Computed values

| compound | space group | system | method | remark | vacuum work function [eV] |
|---|---|---|---|---|---|
| Pd8AuSn2 | Immm | (001) surface, 17.9 Å film | SG4 | - | 4.72 |
| Fr3As(0001) surface | P63/mmc, no. 194 | 11.3 Å film | v2-sregTM | doubtful | 1.77 |
| TiFePt2 | - | (100) slab, about 8 Å thick ({110} on the underlying tetragonal axes) | PBEsol | doubtful | 4.73 |
| CaMg2Rh(010) surface | Pnma, no. 62 | 7.8 Å film | r2SCAN | - | 3.24 |
| SrMg2Ag4(100) surface | I4/mmm, no. 139 | 14.3 Å film | HISS | - | 3.78 |
| IrPt8(110) surface | I4/mmm, no. 139 | 11.7 Å film | v2-sregTM | - | 5.67 |
| Zr4NbN4(100) surface | I4/m, no. 87 | 10.6 Å film | r2SCAN | - | 2.45 |
| HfCoAl2 | - | (001) slab, about 13 Å thick (on the ordered crystal's own axes), with Sn for the outermost Al | HSE06 | - | 4.61 |
| Sc6Zr2Ag | - | (10-10) slab, about 15 Å thick (on the ordered crystal's own axes) | PBEsol | - | 3.69 |
| TaSn2(0001) surface | P6222, no. 180 | 4.9 Å film | PBEsol | - | 4.22 |
| LaYIrGa | - | (010) slab, about 10 Å thick (on the ordered crystal's own axes), with Al for the outermost Ga | PBEsol | - | 3.02 |
| barium iridate(10-10) surface | P63mc, no. 186 | 9.9 Å film | r²SCAN+D3(BJ) | - | 2.93 |
| LaPtAuSi2(100) surface | P4/nmm, no. 129 | 12.9 Å film | optB86b-vdW | - | 4.27 |
| AsP5 | - | Te substituting for P (site 2 of 5) in a sheet, 1 in 25 | LDA | doubtful | 4.40 |
| IrB | - | (11-20) film, about 14 Å thick, with Ru for the outermost Ir | HSE06 | - | 4.64 |
| MgNiP | P4/nmm | (100) surface, 9.4 Å film | PBEsol | - | 4.21 |
| TaNbP2 | Pc | (010) surface, 4.7 Å film | LDA | doubtful | 4.71 |
| CaPdCd | Pnma | (100) surface, 10.8 Å film | r2SCAN | - | 3.97 |
| Ta4W5(10-10) surface | P-3m1, no. 164 | 15.7 Å film | PBEsol | - | 4.19 |
| Au6Ag5In | - | (001) slab, about 12 Å thick ({110} on the underlying tetragonal axes), with Pd for the outermost Au | WC | - | 4.49 |
| LaPdGaAl(11-20) surface | R3m, no. 160 | 8.5 Å film | HSE06 | - | 3.71 |
| Zr4CoPt | I422 | (100) surface, 6.5 Å film | SOGGA | - | 3.02 |
| IrSbAs(001) surface | P21/c, no. 14 | 11.7 Å film | r2SCAN | - | 4.70 |
| Ta4NbW(110) surface | P4/mmm, no. 123 | 6.9 Å film | HISS+SOC | - | 4.97 |